DFT results

According to DFT-PBEsol, orthorhombic BaSe$_2$Mo$_2$O$_{11}$ [Cmc2$_1$, orthorhombic] (biaxially strained by +0.75% in the (010) plane) has a maximum first-shell Mo–neighbour separation r$_{max}$ of 2.220 Å and a relative change in the (010) interplanar spacing of -0.962 %.
According to Stillinger-Weber (force field), HgCdSTe [R3m] (+1% biaxial strain in the (0001) plane) (remark: without LO-TO splitting) has an ω$_{max}$(Γ) of 323 cm⁻¹.
At the MEAM (force field) level, tetragonal Mn$_2$Fe$_3$ [I4/mmm, tetragonal] shows a mean atomic volume of 11.9 Å3/atom.
At the DFT-r2SCAN level, tetragonal Rh$_5$HfY$_4$ [P4/mmm, tetragonal] shows a cell parameter a of 3.337 Å, a c of 17.40 Å, a volumetric mass density of 8.984 g/cc and a mean nearest-neighbour distance of 2.887 Å.
At the DFT-PBEsol level, rhombohedral Al$_5$Ga$_3$PAs$_7$ [R3m, rhombohedral] shows a theoretical band gap of 1.08 eV.
At the DFT-r2SCAN level, triclinic CsB$_3$S$_5$ [P1, triclinic] shows a formation energy per atom of -0.78 eV atom⁻¹.
At the r²SCAN+rVV10 level, Al4InP2Sb3 [Imm2] shows an electron effective mass m* of 0.38 m_0.
According to DFT-HSE06, Ta2WVSe8 [P3m1] (on the lattice of Ta2WVS8) has a maximum local spin moment of 1.213 μ_B.
At the RPA@r²SCAN level, AsSeBr [P3m1] shows a formation energy per atom of -0.31 eV atom⁻¹.
According to DFT-r2SCAN, orthorhombic SnAg$_3$Te$_4$ [Pmn2$_1$, orthorhombic] has a density of states within about 0.4 eV of the Fermi energy of 0.486 states/eV per atom.
At the MACE-MPA-0 (machine-learned potential) level, orthorhombic W$_3$Al [Immm, orthorhombic] shows a mean atomic volume of 15.7 Å3/atom.
According to MACE-MPA-0 (machine-learned potential), tetragonal ZnAuY$_4$ [P4/mmm, tetragonal] has a C$_{44}$ of 31.35 GPa, a Poisson's ratio ν$_H$ in the Hill approximation of 0.292, a longitudinal sound speed in the polycrystalline material of 3.684 km s⁻¹, a transverse sound velocity v$_t$ of the polycrystalline aggregate of 1.995 km s⁻¹ and a Debye temperature from elastic constants of 221.2 K.
At the DFT-r2SCAN level, trigonal In$_4$Ga$_3$BN$_8$ [P3m1, trigonal] shows a mean atomic volume of 12.9 Å3/atom.
According to r²SCAN+D3(BJ), monoclinic PtSnTi$_2$S$_8$ [P2/m, monoclinic] (biaxially strained by -0.5% in the (001) plane) has a maximum first-shell Sn–neighbour separation r$_{max}$ of 2.562 Å and a relative change in the (001) interplanar spacing of 0.443 %.
At the DFT-PBEsol level, rhombohedral Ga$_7$Sb$_3$As$_4$ [R3m, rhombohedral] shows a mean atomic volume of 25.2 Å3/atom.
At the DFT-r2SCAN level, rhombohedral TaBiBa$_2$O$_6$ [R$\bar{3}$, rhombohedral] shows a mean atomic volume of 15.8 Å3/atom.